Calculated properties

Task: estimate the RPBE//rev-vdW-DF2 result for CH₂C(ads) → CHC(ads) + H(ads) on Al-terminated RuAl(100) (remark: not checked against measurements).
Answer: surface reaction energy ΔE, each adsorbate in its own cell 0.11 eV

Task: estimate the optB88-vdW//rev-vdW-DF2 result for the reaction Ir(MeCp)(cod)* + O* → Ir(MeCp)* + cyclo[CH(O)CH2CH2CHCHCH2CH2CH]* on Ir(211) (cod: 1,5-cyclooctadiene) (remark: this method puts whole depositions too far uphill).
Answer: surface reaction energy ΔE, each adsorbate in its own cell -0.55 eV